DFT results

clean TiN(100), surface Ti atom (bonded to 5 N, and to Si of the adsorbate; level with the adsorbate-free surface's top heavy atom) beside the adsorbed product of the step SiH3(NiPr2) → SiH3* + NiPr2*, at a coverage of 0.86/nm² by PBEsol ΔSCF on r2SCAN+rVV10 geometries (remark: its lab check passed, but had no case like this; the product may have lower forms) -> ΔBE(Ti 2p3/2) vs. the substrate peak 0.07 eV
*AlH(CH<sub>3</sub>)<sub>2</sub>Cl → *AlH(CH<sub>3</sub>)<sub>2</sub> + *Cl on Ni<sub>2</sub>Al<sub>3</sub>(10-11) (Al-terminated) by RPBE//rev-vdW-DF2 (remark: an earlier saddle may be higher) -> E<sub>TS</sub> − E<sub>IS</sub>, with the adsorbed reactant as initial state 0.18 eV
dissociation of adsorbed SiH(CH<sub>3</sub>)<sub>3</sub> to adsorbed Si(CH<sub>3</sub>)<sub>3</sub> and H on Mo(110) with 2.3 preadsorbed acetylacetonate ligands per nm², 1.75 nm² cell, acac: acetylacetonate by harmonic transition-state theory on RPBE//rev-vdW-DF2 (remark: the layer has a lower arrangement that the search missed; may be too fast, as any rise to the separated fragments isn't counted) -> log₁₀ of the reaction probability per gas-surface collision at 300 °C, without blocking by the layer -21.3
α-cristobalite SiO2(101) with 4.9 single silanols per nm², reaction Co(CO)3(NO) → Co(CO)2(NO)* + CO (neutral ligand's displacement), 1.63 nm² cell by RPBE//r2SCAN+rVV10 (remark: not checked against measurements) -> E<sub>ads</sub> of the unreacted molecule (negative = bound) 0.28 eV, reaction energy with both reactants and products at infinite separation 1.37 eV, energy change from separated reactants to products still adsorbed on the surface 1.55 eV, desorption energy of the gaseous product -0.18 eV